Calculated properties

C on Si's site near the interface of nitrided SiO2 on the polar faces of 4H-SiC (1.1 Å into the 4H-SiC from interface 2, the C face, (000-1), of 4H-SiC against nitrided SiO2, at a site bonded to 2 C + 2 N) was studied in HSE06 (remark: one site in one model; includes a wider rearrangement of the stack; its rebonding leaves an atom further out short of a bond; this method missed its lab check; includes rebonding), where its vertical level above valence band of 4H-SiC (charge +1 to 0) equals 2.55 eV, its relaxation energy after the vertical transition (charge +1 to 0) equals 1.36 eV and its mass-weighted displacement ΔQ between the charge states (+1/0) equals 8.1 amu^½ Å. Within HSE06, interstitial carbon near the 4H-SiC(0001)/Al2O3 interface (C-face (000-1) 4H-SiC/a-Al2O3 interface 2, 0.5 Å on the Al2O3 side, bonded to 1 C + 3 Si in the +2 state and to 2 Al + 1 C + 1 Si in the -4 state) (remark: one site in one model; a metastable level; includes a wider rearrangement of the stack; its depth differs with its charge; this method missed its lab check; includes rebonding) is found to have a vertical level above valence band of 4H-SiC (charge +1 to 0) of 2.25 eV, a relaxation energy after the vertical transition (charge +1 to 0) of 1.60 eV and a mass-weighted displacement ΔQ between the charge states (+1/0) of 14.4 amu^½ Å.